## a-In–Ga–Zn–O with cation ratio In:Ga:Zn = 1:2:1, In atom (bonded to 6 O; 2.73 Å from the defect) at interstitial H (charge -1; as a hydroxyl; nearest metals Ga at 2.5 Å, In at 2.7 Å, In at 3.0 Å, Ga at 3.1 Å and Zn at 3.1 Å)
r2SCAN results
remark: such values missed their lab check, which had only other elements; a learned potential made the glass; it may ionize in a larger cell; metals trap two of the electrons, and in HSE06 such forms are almost never as stable as charge +1
¹¹⁵In C_Q: 153 MHz
EFG asymmetry parameter η: 0.84

## diamond cubic Si, defect pair of a boron substitutional and a carbon interstitial defect, net spin 0 μB at charge +1 and 1 μB at charge 0
HSE06 + one-dimensional multiphonon theory results
remark: one vibration describes it poorly; from an extrapolated curve; other routes probably dominate; such values missed their lab check badly, and real capture can be far faster
electron trapping cross-section at 300 K, direct multiphonon mechanism, trap charge +1 before capture: 6.1e-21 cm²
electron trapping cross-section at 450 K, direct multiphonon mechanism, trap charge +1 before capture: 1.6e-18 cm²
direct multiphonon electron capture coefficient at 300 K for the defect in charge state +1: 1.3e-13 cm³/s
activation energy of the electron capture cross-section near 300 K, charge state +1: 0.44 eV